{"formula": "hexagonal wurtzite Al₀.₇₅Sc₀.₂₅N having Ca on 18.8% of its cation sites and compensating vacancies on 6.25% of its N sites", "case": "fully relaxed, single Al₂₇Sc₁₂Ca₉N₄₅ SQS", "xc": "r2SCAN+rVV10", "mean Born effective charge of N (perpendicular to c) [e]": -2.75, "mean Born effective charge of N (along c) [e]": -3.09}
{"formula": "HCl adsorbed on Si(110)-(1×1)-H with monolayer H termination of the top Si atoms", "case": "molecularly adsorbed at 0.80 per nm²", "xc": "r2SCAN+rVV10", "remark": "not checked against measurements", "adsorption energy (negative if bound) [eV]": -0.14}
{"formula": "amorphous InGaZnO₄ cooled from the melt at 270 K/ps", "case": "Zn atom (bonded to 5 O; to 4 O without the defect; 2.57 Å from the defect) at interstitial H (charge +1; as a hydroxyl; nearest metals Ga at 2.3 Å, Zn at 2.5 Å, Zn at 2.6 Å, Ga at 2.6 Å and Zn at 2.8 Å)", "xc": "HSE06 on r2SCAN geometries", "remark": "such values missed their lab check; a learned potential made the glass; includes a lasting rearrangement of the glass", "quadrupole coupling C_Q of ⁶⁷Zn [MHz]": -31.9}
{"formula": "amorphous oxide of In and Zn in the atomic ratio 1:3", "case": "O atom (bonded to 1 In and 3 Zn; 2.49 Å from the defect) at interstitial H (charge -1; as H on metal; nearest metals Zn at 1.6 Å, Zn at 1.8 Å, In at 2.2 Å, Zn at 2.6 Å and Zn at 3.4 Å)", "xc": "r2SCAN", "remark": "not checked against measurements; a learned potential made the glass; usually not the lowest form at this charge; includes a lasting rearrangement of the glass; without the cell's charged background, about 0.2 eV higher per unit of positive charge; with the core hole its sign may differ", "initial-state O 1s binding-energy shift (relative to its element's mean in the defect-free film) [eV]": -0.05, "initial-state O 1s binding-energy shift (relative to the same atom without the defect) [eV]": -0.17}
{"formula": "an O vacancy in amorphous In-Ga-Zn oxide (In:Ga:Zn = 3:1:1)", "case": "168-atom sample no. 6, Fermi level at the conduction band minimum, against ½O2", "xc": "HISS", "remark": "a learned potential made the glass; not checked against measurements", "formation energy at the most stable site (charge +2) [eV]": 2.40, "formation energy at the most stable site (charge 0) [eV]": 2.82}
{"formula": "surface step cyclo[CH₂CH₂CH₂CH₂CH₂]* → cyclo[CH₂CH₂CH₂CH₂CH]* + H* on the Ru/Si-terminated CsCl-type RuSi(110) surface", "xc": "harmonic transition-state theory on optB88-vdW//rev-vdW-DF2", "remark": "the same calculation in rev-vdW-DF2 missed its lab check on barriers", "log10 of the forward rate constant in s⁻¹ (200 °C)": 1.3, "log10 of the forward rate constant in s⁻¹ (300 °C)": 3.3, "log10 of the forward rate constant in s⁻¹ (400 °C)": 4.7, "log10 of the backward rate constant in s⁻¹ (300 °C, per site at unit coverages)": 7.6, "log10 of the reaction probability per collision from the gas (300 °C)": -7.7}
{"formula": "AlMe2Cl adsorbed on α-cristobalite SiO2(101) with 4.9 OCH3 per nm²", "case": "molecularly adsorbed at 0.61 per nm²", "xc": "rev-vdW-DF2//r2SCAN+rVV10", "remark": "not checked against measurements; distant slab atoms move, so it may depend on the cell's size; at best metastable, as a reacted form is lower in r2SCAN+rVV10", "adsorption energy (against half a free [AlMe2Cl]2 molecule) [eV]": -0.36}
{"formula": "ordinary bond between two Si atoms near the SiO₂/Si(001) boundary in model 2", "case": "1.9 Å into the Si from interface 1, total charge 0, reaction: Si-Si + H2 → Si-H + H-Si", "xc": "HISS", "remark": "one path at one site in one model; not checked against measurements", "forward barrier [eV]": 2.07, "reverse barrier [eV]": 2.30, "reaction energy (final less initial state) [eV]": -0.22}